Simulation summary

orthorhombic Mg$_2$SiS$_4$ (space group Pnma) by r2SCAN -> formation energy -1.2 eV/atom
hexagonal GaRh$_3$LaGe (space group P-6m2) by r2SCAN -> formation energy -0.9 eV/atom
BiFeTeO6 (space group P-31c) by r²SCAN+U -> formation energy -1.4 eV/atom
Y3Mn3Ga2Ge (space group P-62m) by r2SCAN -> formation energy -0.6 eV/atom
NaOs2Si2 (space group I4/mmm) by r²SCAN+rVV10 -> formation energy -0.2 eV/atom
tetragonal CoMn$_2$Lu$_3$Si$_3$ (space group P4/nmm) by r2SCAN -> formation energy -0.7 eV/atom
ZnFe2O4 (space group R3m) by PBE -> formation energy -1.3 eV/atom [experiment: ZnFe2O4 (franklinite, Fd-3m): formation enthalpy = -1188.1 kJ/mol (298.15 K)]
tetragonal Os$_2$ErSi$_2$ (space group I4/mmm) by PBE -> formation energy -0.7 eV/atom